First-principles data

- In₃AlPNSb₂ in Pm, monoclinic: HSE06 (remark: doubtful: the cell and its end members may not have kept one structure) energy of mixing from In3AlP2Sb2 and In3AlN2Sb2 in the Pm structure 74.43 meV/atom